[HSE] Fr3Mg2F7 (I4/mmm): theoretical VBM–CBM gap = 7.5 eV
[HSE] tetragonal BaMg2Zr2O7 (barium magnesium zirconium oxide) (#139): theoretical VBM–CBM gap = 4.7 eV
[HSE] hexagonal Cs3OAt (#194): theoretical VBM–CBM gap = 2.5 eV
[HSE] monoclinic Na2Pb3PuSe6 (sodium lead plutonium selenide) (#12): theoretical VBM–CBM gap = 0.8 eV